According to DFT-HSE06, Ni6In2N (Fm-3m) (remark: doubtful: it includes the strain energy of another functional's geometry) has a formation energy of -0.1 eV per atom.
Experimentally, PbO2 (tetragonal, P42/mnm) has a formation enthalpy of -277.4 kJ/mol (298 K). According to MACE-MPA-0 (machine-learned potential), PbO₂ (#12) has a formation energy of -1.0 eV per atom.
According to BLYP, a substitutional palladium impurity at the silicon site in Mg₂SiO₄ (#164) (1 of 6 replaced) (remark: doubtful: it includes the strain energy of another functional's geometry) has a substitution energy of 8.8 eV.
At the DFT-HSE06 level, ordered PbSe₀.₅Te₀.₅(001) surface (#141) (9.4 Å slab) shows an electron affinity of 3.9 eV.